Compound, Symmetry, Theory, Result
Zn₂AuPt₃, "P4/mmm, No. 123", PBEsol, ΔH_f -0.4 eV/atom
Sc₄CSe₂S, "Cmmm, No. 65", WC, DOS within ~0.4 eV of E_F 0.369 states/eV per atom